First-principles data

## unsupported 4-cation-layer HfO<sub>2</sub> (111) slab cleaved from the centrosymmetric orthorhombic Pbcn phase, indexed on a 4.9 × 5.7 × 5.2 Å cell, bare
one-shot HSE06 on r2SCAN+rVV10 orbitals and geometries results
remark: this method missed its lab check; it may have no barrier to the lower form; only metastable; the k-mesh can miss a band edge
bulk-referenced ionization potential (average of the two surfaces): 8.59 eV

## free-standing Hf<sub>0.5</sub>Zr<sub>0.5</sub>O<sub>2</sub> slab (parent phase: polar orthorhombic Pca21, orientation: (101), cation layers: 8), polar axis c, Hf and Zr in alternate planes, with 1 × (F⁻ added on the positive face and H⁺ added on the negative face) per 37 Å² cell
HSE06 on r2SCAN+rVV10 geometries results
remark: this method missed its lab check; sensitive to the arrangement of H; the k-mesh can miss a band edge
E<sub>vac</sub> − E<sub>VBM</sub>(bulk) at the positive polar surface: 7.72 eV
ionisation energy I from bulk E<sub>v</sub> at the surface with negative bound charge: 6.78 eV

## freestanding (100)-oriented antipolar Pbca ZrO<sub>2</sub> thin film with a thickness of 6 cation layers, indexed on a 10.1 × 5.3 × 5.1 Å cell, with 2 HF taken up on each face per 27 Å² cell
r2SCAN+rVV10 results
remark: not checked against measurements; sensitive to the arrangement of H; the k-mesh can miss a band edge
two-surface average ionization energy (IE): 8.05 eV
electron affinity χ (two-surface average): 3.57 eV
calculated bandgap (counting any surface states): 4.5 eV